First-principles data

## reaction Ni(CH2CHCH2)(Cp)* → Ni(CH2CCH2)(Cp)* + H* on Si-terminated NiSi2(111)
harmonic transition-state theory on r2SCAN+rVV10//rev-vdW-DF2 results
remark: the same calculation in rev-vdW-DF2 missed its lab check on barriers; only an estimate, as no saddle converged
log10 of the forward rate constant in s⁻¹ (200 °C): 3.3
log10 of the forward rate constant in s⁻¹ (300 °C): 5.1
log10 of the forward rate constant in s⁻¹ (400 °C): 6.4
log10 of the backward rate constant in s⁻¹ (300 °C, per site at unit coverages): 0.3
log10 of the reaction probability per collision from the gas (300 °C): 0.0